ZrRuAs (P-62m), geometry optimized at the r²SCAN level / DFT-HSE06 / Sharvin conductance per unit area through the (0001) plane 0.537 ×10¹⁵ S/m² / Sharvin conductance per unit area through the (10-10) plane 0.282 ×10¹⁵ S/m² / Sharvin conductance per unit area through the (11-20) plane 0.280 ×10¹⁵ S/m² / Sharvin conductance per unit area through the (10-11) plane 0.488 ×10¹⁵ S/m²